Calculated properties

When an In atom (neighbours O at 2.04, 2.13, 2.14, 2.18 and 2.30 Å; nearest metal Zn at 3.14 Å; 3.21 Å from the defect) at interstitial H (charge +1; as a hydroxyl; nearest metals Zn at 2.5 Å, Zn at 2.6 Å, Zn at 2.6 Å, In at 2.7 Å and In at 3.2 Å) in amorphous InGaZnO4 of low density (5.24 g/cm³) is calculated with HSE06 on r2SCAN geometries (remark: such values missed their lab check, which had only other elements; a learned potential made the glass; includes a lasting rearrangement of the glass), the ¹¹⁵In NQCC (C_Q) is 157 MHz and the ηQ is 0.79.